With r2SCAN, we obtain for Mg4SnSiO8 (space group P3m1) (-2% uniaxial strain along [1-100]) an electron effective mass m* of 0.45 m0.
With r²SCAN+D3(BJ), we obtain for Hf2Zr2NbS10 (space group P3m1) (-0.5% biaxial strain in the (0001) plane) a relative change in the (0001) interplanar spacing of 0.199 %.
Calculations on TiTa2Mo5 (space group I4/mmm) (+1.6% uniaxial strain along [110]) with EAM (force field) yield an E_strain of 3.337 meV per atom and a uniaxial tensile stress (negative in compression) of 4.129 GPa.
With N12, we obtain for CaMgCo4 (space group F-43m) (+1.5% uniaxial strain along [001], other dimensions held) a calculated electronic band gap of 0.0 eV.
Calculations on In2Te (space group Cm) with HSE06 yield a calculated electronic band gap of 0.0 eV.
Calculations on HfNb3In2 (space group P1) (-3% biaxial strain in the (001) plane) with HSE06 yield a DOS within ~0.4 eV of E_F of 0.514 states/eV per atom, an E_strain of 26.31 meV per atom and an average in-plane stress (σ_xx + σ_yy)/2 (tensile > 0) of -7.513 GPa.
With r2SCAN, we obtain for Y2ZrCu6 (space group P6/mmm) a ΔH_f of -0.2 eV atom⁻¹.
Calculations on Al2TeS4 (space group C2/m) with rMS-RPBEl yield a calculated E_g^dir of 2.046 eV.